{"compound": "LaOH", "space_group": "P4/nmm, No. 129", "method": "HSE06", "calculated widest gap near the Fermi level [eV]": 3.429, "calculated gap between filled and empty levels [eV]": 3.429}
{"compound": "YNi2B2C", "space_group": "I4/mmm, No. 139", "method": "PBEsol", "volume [Å³/atom]": 10.6}
{"compound": "Ge2Si", "space_group": "P3m1, No. 156", "system": "neutral vacancy on the germanium sublattice (next to 1 Ge and 3 Si), 24-atom supercell, Ge-rich conditions", "method": "PBE", "remark": "doubtful", "formation energy [eV]": 2.22}
{"compound": "TaMoSe3Te", "space_group": "P3m1, No. 156", "method": "PBE", "remark": "doubtful: it includes the strain energy of another functional's geometry", "formation energy [eV/atom]": -0.59}
{"compound": "LiBiSeTe (1 0 0) surface", "space_group": "Pmn2_1, No. 31", "system": "4.5 Å thick", "method": "HSE06@PBE", "calculated band gap [eV]": 1.80}
{"compound": "HfWTi2O8", "space_group": "Cmm2, No. 35", "method": "HSEsol", "largest spin moment on one atom [μB]": 0.474}
{"compound": "CuAsS", "system": "film with its surfaces parallel to the (001) planes, ~11 Å thick", "method": "r²SCAN", "density of states within about 0.2 eV of the Fermi level [states/eV per atom]": 0.420}
{"compound": "ordered Ni2Ge0.5Si0.5", "space_group": "Pmn2_1, No. 31", "system": "bismuth dopant on a silicon site, 1 out of 4", "method": "rev-vdW-DF2", "remark": "doubtful: it includes the strain energy of another functional's geometry", "substitution energy [eV]": 2.92}
{"compound": "Mn2AuAl (1 1 0) surface", "space_group": "Pmmm, No. 47", "system": "9.0 Å thick", "method": "PBEsol", "work function [eV]": 4.68}
{"compound": "HgZnSSe (11-20) surface", "space_group": "R3m, No. 160", "system": "6.2 Å thick", "method": "PBE", "ionization energy [eV]": 5.72}
{"compound": "MnP-type PdSi (0 0 1) surface", "space_group": "Pnma, No. 62", "system": "12.3 Å thick", "method": "PBE", "mean distance to the nearest neighbour [Å]": 2.445, "distance between the film's outermost nuclei [Å]": 11.18, "shortest distance between two atoms [Å]": 2.429}
{"compound": "ordered Mg0.25Zn0.75O (0 1 0) surface", "space_group": "Cm, No. 8", "system": "8.1 Å thick", "method": "RPBE", "electron affinity [eV]": 3.38}